Computed values

formula & system & method & remark & C_Q(¹⁷O) [MHz] \\
\hline
amorphous In-Ga-Zn-O (In:Ga:Zn = 3:2:1) & O atom (bonded to 1 In, 1 Ga and 2 Zn at 1.84 to 2.29 Å), pristine, quenched model 5 & LAK on r2SCAN geometries & such values missed their lab check; a learned potential made the glass & 2.36 \\
amorphous In-Ga-Zn-O (In:Ga:Zn = 1:4:1) & O atom (bonded to 2 In and 1 Ga at 1.87 to 2.18 Å), pristine, quenched model 6 & LAK on r2SCAN geometries & such values missed their lab check; a learned potential made the glass & 5.03 \\